Calculated properties

| compound | space group | system | method | remark | result |
|---|---|---|---|---|---|
| NH$_{2}$/NH-terminated β-Si$_{3}$N$_{4}$(0001) (6.0 NH$_{2}$ nm⁻², 6.0 NH nm⁻²) | - | band of the Si-N stretch of NH2 bonded to Si (one mode per cell) at the reacting site after the step N-Hf(NH2)(NMe2)2* + NH3 → N-Hf(NH2)2(NMe2)* + HNMe2 (earlier: Hf(NMe2)4 binds at N-H and loses NMe2 as HNMe2, then NH3 replaces the grafted group's NMe2 with NH2, releasing HNMe2), cell area 1.5 nm² | rev-vdW-DF2 | such values missed their lab check in r2SCAN+rVV10; the product may have lower forms | harmonic wavenumber 844 cm-1 |
| clean (111) surface of iridium | - | band of the symmetric Ir-Al stretch of Al bonded to two C and three Ir (one mode per cell) at the reacting site before the step Cl* + AlMe2* → AlMe2Cl (earlier: AlMe2Cl monomer dissociates at its bond to Cl), cell area 1.0 nm² | r2SCAN+rVV10 | not checked against measurements | infrared intensity (per cell, field normal to the surface) 4.3 km/mol |
| zinc-blende GaAs | F-43m | As on Ga's site next to B on Ga's site, charge 0, Cs symmetry, local vibrational mode: the 3rd highest of 3 | HSE06 at r2SCAN's lattice | - | harmonic wavenumber (64-site cell, one k-point) 501 cm-1 |
| amorphous InGaZnO$_{4}$ with 6.9 OH/nm² | - | band of the bend of OH bonded to Ga and In (mixed with the bend of OH bonded to two Zn; the 3rd highest in wavenumber of 4 such; one mode per cell) at the reacting site before the step O-H* + WF6 → O-WF5* + HF, cell area 1.2 nm² | r2SCAN+rVV10 | such values missed their lab check in r2SCAN+rVV10; one small patch, and a learned potential made the glass | harmonic wavenumber 800 cm-1; harmonic wavenumber with D in place of H 589 cm-1 |
| gaseous B(NCO)3 | - | name: tris(isocyanato)borane | G0W0@ωB97X-D3(BJ)//ωB97X-D3(BJ) | - | binding energy of occupied level 1 (counted from the highest, with levels of like energy grouped) 11.8 eV; binding energy of occupied level 2 (counted from the highest, with levels of like energy grouped) 12.5 eV; binding energy of occupied level 3 (counted from the highest, with levels of like energy grouped) 13.5 eV; binding energy of occupied level 4 (counted from the highest, with levels of like energy grouped) 16.6 eV; binding energy of occupied level 5 (counted from the highest, with levels of like energy grouped) 17.0 eV; binding energy of occupied level 6 (counted from the highest, with levels of like energy grouped) 18.0 eV |
| C₃≡Si• centre near the nitrided SiO$_{2}$/4H-SiC interfaces on the polar faces | - | 0.7 Å into the 4H-SiC from interface 1, the Si face, (0001), of 4H-SiC against nitrided SiO2, total charge 0, reaction: Si-H + NH3 → Si-NH2 + H2 | r²SCAN | one path at one site in one model; an end point may not be fully relaxed; not checked against measurements | energy of the initial state relative to the neutral passivated site alone and NH3 in the gas 0.90 eV; energy of the transition state relative to the neutral passivated site alone and NH3 in the gas 1.45 eV; energy of the final state relative to the neutral passivated site alone and NH3 in the gas 1.25 eV |
| dissociation of adsorbed Ru(cyclo[CCHCHCHCH])(C$_{2}$H$_{5}$)(CO)$_{2}$ into Ru(C$_{2}$H$_{5}$)(CO)$_{2}$* and cyclo[CCHCHCHCH]* on Ru(10-11) | - | - | optB88-vdW//rev-vdW-DF2 | this method puts whole depositions too far uphill; a ligand is bound by another atom than usual; an adsorbate's ring lies on the surface, and has nearly left its metal | reaction energy (each species adsorbed separately) 0.13 eV |
| sapphire (Al$_{2}$O$_{3}$) | - | germanium-chlorine pair (Ge$_\text{Al}$–Cl$_\text{O}$), charge -1, spin 1/2, about C1 symmetry, nucleus: Cl with 3 Al at 2.12 to 2.22 Å and 1 Ge at 2.65 Å, part of the defect, 2.65 Å from the atom with the most spin | PBEsol on HSE06 geometries | the isotropic part lacks core polarization; in a test radical the isotropic part was over 25% off the all-electron value | isotropic ³⁵Cl hyperfine coupling a 28.5 MHz; axial ³⁵Cl hyperfine coupling b (A∥ = a + 2b) 4.49 MHz |
| (111) face of bare aluminum | - | ordered monolayer of the carboxylic acid C12H22O2 (R-COOH → RCOO* + ½ H2, R = undec-10-enyl), packing density 3.63 molecules/nm², 1 per supercell | optB88-vdW on rev-vdW-DF2 geometries | not checked against measurements; a thicker slab binds a little more weakly | reaction energy per molecule (from the uncoated surface and the gas, negative if favourable) -3.09 eV |
| densified a-SiO$_{2}$ | - | reaction Si-O + NH3 → Si-NH2 + H-O of one molecule with one Si-O bond, a single typical 1.62 Å bond between the attacked Si (bound to 4 O) and the leaving O (bound to 2 Si, bond angle 125°) | r2SCAN on r2SCAN+rVV10 geometries | the same calculation in r2SCAN+rVV10 missed its lab check on reaction energies; the glass is a bond-switching model; other bonds change too | reaction energy (from the free gas and the empty glass, negative if favourable) 1.55 eV |
| IrSi | Pnma | substitutional calcium impurity at the silicon site (Ca$_\text{Si}$), rich limits from the elemental reference phases or the onset of spontaneous vacancy formation, neglecting secondary compound phases | r²SCAN | not checked against measurements; may not be converged with the cell's size | solution energy (Ir-rich, Ca from bulk Ca) 1.29 eV; solution energy (Si-rich, Ca from bulk Ca) 2.75 eV |
| hafnon (HfSiO$_{4}$) | - | vacancy-phosphorus pair (V$_\text{Si}$–P$_\text{Si}$), charge 0, spin 1/2, about C1 symmetry, nucleus: O with 1 Si at 1.63 Å and 2 Hf at 2.13 to 2.23 Å, 2.66 Å from the atom with the most spin | r2SCAN on HSE06 geometries | in a test radical the isotropic part was over 25% off the all-electron value | isotropic ¹⁷O hyperfine coupling a -8.37 MHz; axial ¹⁷O hyperfine coupling b (A∥ = a + 2b) -3.80 MHz |
| monoclinic HfO$_{2}$ | - | copper-magnesium pair (Cu$_\text{i}$–Mg$_\text{Hf}$), charge +1, atom: Mg with 7 O at 2.02 to 2.58 Å and 1 Cu at 2.51 Å, part of the defect | r2SCAN ΔSCF | such values missed their lab check, which had only other elements; the frozen core may make Mg's shifts 10 to 20% too large | core-level Mg 2p binding-energy shift (relative to Mg on Hf's site at charge -2) 0.62 eV; initial-state part of the Mg 2p shift (relative to Mg on Hf's site at charge -2) 0.74 eV; final-state (screening) part of the Mg 2p shift (relative to Mg on Hf's site at charge -2) -0.12 eV |
| ScAl$_{7}$N$_{8}$ | Cm | molybdenum in an interstitial position (Mo$_\text{i}$), ordered alloy | HSE | - | distance from the Mo atom to its nearest neighbour, N (charge -3) 2.16 Å |
| gaseous PCl(hmds) | - | name: (bis(trimethylsilyl)amido)chlorophosphorus | ωB97M-V//ωB97X-D3(BJ) | not checked against measurements | adiabatic ionization energy 6.31 eV |
| missing O atom near the interface of a HfO$_{2}$ film on GaN(0001) | - | interface 2, GaN (000-1) (N face)/amorphous HfO$_{2}$, d = 1.5 Å into the HfO$_{2}$, site bonded to 3 Hf atoms | r²SCAN | one site in one model; one charge is only metastable; the defect moves or rebonds away from this site; the same calculation in HSE06 missed its lab check | transition level above valence band of GaN (0/-1) 3.37 eV |